Formula  Symmetry  Case  Method  Remark  Result
oxygen vacancy with 2 incorporated hydrogen atoms near the interface of amorphous Al₂O₃ on amorphous InGaZn₄O₇  -  5.2 Å into the amorphous Al2O3 from interface 1  HSE06  one site in one model; the passivant doesn't stay bonded at the defect; includes a wider rearrangement of the stack; an unsure charge correction; this method missed its lab check  Fermi level above the amorphous InGaZn₄O₇ VBM at which charge states +4 and +2 have equal formation energy 2.42 eV
titanium aluminide  P4/mmm  freestanding 0.61 nm thick membrane with (001) surface orientation, made, indices of the four-atom cell, 3 atomic layers, both faces Al-terminated  PBEsol on rescaled r²SCAN geometries  -  g(E_F), electronic density of states per atom at the Fermi level 0.604 states/(eV atom)
gas-phase reaction SiMe3(OH) → SiMe3 + OH  -  -  a collision-limit estimate on ωB97M(2)//PBE0-D3(BJ)  not checked against measurements  log10 of an upper bound on the high-pressure rate constant in s⁻¹ at 200 °C -42.7; log10 of an upper bound on the high-pressure rate constant in s⁻¹ at 300 °C -32.2; log10 of an upper bound on the high-pressure rate constant in s⁻¹ at 400 °C -24.8
Mn + Se system (two neutral atoms in free space)  -  lowest electronic state found, classical scattering by the repulsive part of the potential, by centre-of-mass energy  scalar-relativistic Hartree-Fock  not checked against measurements  momentum transfer cross-section σ_mt at a collision energy of 100 eV 3.90 Å²; momentum transfer cross-section σ_mt at a collision energy of 300 eV 2.38 Å²; momentum transfer cross-section σ_mt at a collision energy of 1000 eV 1.23 Å²; momentum transfer cross-section σ_mt at a collision energy of 3000 eV 0.610 Å²
gas-phase dissociation InF3(PMe3)⁺ (in loosely held pieces) → InF3 + PMe3⁺  -  -  ωB97M-V//ωB97X-D3(BJ)  not checked against measurements  ΔE_diss(0 K) 0.43 eV
a shorted capacitor of wurtzite Al0.67Sc0.33N (0001) between Pt(111) electrodes  -  8 cation planes thick, ordered alloy with zigzag chains of the rarer cation, fcc Pt strained to fit the film, abrupt single-domain model, with Al in place of all the outermost cations at its top interface, polarized away from the top interface  TASK on r²SCAN+rVV10 geometries  the same calculation in HSE06 missed its lab check  Φ_n (P pointing away from the interface) 2.47 eV; electron Schottky barrier height with polarization pointing toward the interface 2.69 eV; E_F − E_V at the interface that the polarisation points away from 1.48 eV; depth of the valence-band maximum below the electrode Fermi level (P toward the interface) 1.26 eV
clean Mo(110) surface  -  reaction MoCp2H2 → MoH(C5H5)2* + H* (MoCp2H2 = bis(cyclopentadienyl)dihydridomolybdenum) at a full inhibitor layer of aniline (bound by aniline → C6H6N* + ½ H2; 2.6 per nm²), 1.54 nm² cell  optB88-vdW//r²SCAN+rVV10  not checked against measurements; a spectator ligand has slipped on or left its metal; the inhibitors move aside, over an unknown barrier  ΔE_rxn (separated reactants → adsorbed products) 2.23 eV
H_i in a-InGaZnO₄ (quench rate 270 K/ps)  -  charge -1, with H bonded to Zn at 1.71 Å, In at 1.94 Å, and 2.67 Å from the nearest O  r2SCAN  a learned potential made the glass; this method's wavenumbers just missed their lab check  highest hydrogen mode frequency, harmonic 1374 cm⁻¹; q_Bader(H) -0.46 e
Ge(NH₂)₂ + H⁺ + 2e⁻ channel in the electron ionization of gas-phase GeH(NH₂)₂  -  -  ωB97M-V//ωB97X-D3(BJ)  not checked against measurements  reaction threshold energy from thermochemistry at 0 K 14.56 eV
the reaction HCOOH* → HCOO* + H* on Rh(111) precovered with 9.9 CO per nm²  -  1.01 nm² cell  RPBE//rev-vdW-DF2  the barrier may be too high, as the path starts above the reactants' lowest state; any barrier to entering the layer is left out  TS energy vs. gas-phase reactant 1.41 eV
aminated monoclinic HfO₂(001) slab (bridging NH₂: 3.8 nm⁻², bridging OH: 3.8 nm⁻²) with 7.6 HCl nm⁻² adsorbed  -  removal of one surface atom as H2O(g), 1.05 nm² cell  r²SCAN+rVV10  not checked against measurements; a rebuilt layer, which a real surface needn't reach; an upper bound; the starting surface has a lower form  energy cost of removal at the easiest site found, with any ligands abstracted from the surface 1.82 eV
aqueous cleavage of the Si-Ge bond of Si(OSiH3)(GeH3)2-GeH3 (a cluster model of SiGe under its native oxide) by F⁻  -  3 further explicit waters, etchant at 1 mol/L, associative path  ωB97M-V/SMD//B3LYP-D4  this method missed its lab check; the change with temperature is unreliable; ωB97M-V's barriers for Ge and SiGe are far above those from measured etch rates  effective activation Gibbs energy at 80 °C (maximum rise above the lowest preceding minimum, reactants included) 75.8 kJ mol⁻¹; log10 of the Eyring rate constant per bond (s⁻¹) at 80 °C and 1 M etchant 1.7
titanium disilicide  Fddd  one F atom captured by the Ti monovacancy  r2SCAN  not checked against measurements  log10 of the vacancy concentration per host atom required to trap 50% of the F at 100 °C -24.9; log10 of the vacancy concentration per host atom required to trap 50% of the F at 400 °C -14.0; log10 of the vacancy concentration per host atom required to trap 50% of the F at 800 °C -9.0
acetylacetone (enol) adsorbed on bare bixbyite In2O3(111)  -  coverage 0.56 per nm², reacted: split into C5H7O2 (on In) and H (on O), 1 O-H bond opened  rev-vdW-DF2//r²SCAN+rVV10  other products may be lower  reactive adsorption energy from the gas (negative if exothermic) -2.08 eV
clean W(110) surface  -  reaction Zr(NMe2)4 → C8H23N4Zr* + H* (by C-H scission; Zr(NMe2)4 = tetrakis(dimethylamido)zirconium), 1.13 nm² cell  rev-vdW-DF2//r²SCAN+rVV10  not checked against measurements  reaction energy to the adsorbed products relative to the separated reactants (annealed surface) -4.41 eV
RhAl  Pm-3m  randomly placed Al atoms on Rh sites, 11.8 per 100 lattice sites, or 24% of the Rh sites, atoms at rest, averaged over directions  LDA + Kubo-Greenwood on PBEsol geometries  not checked against measurements; a cell changed shape, which a film might not allow  residual electrical resistivity 94.8 micro-ohm cm; ρ_res/c (c = defect concentration) 8.0 μΩ cm per % of sites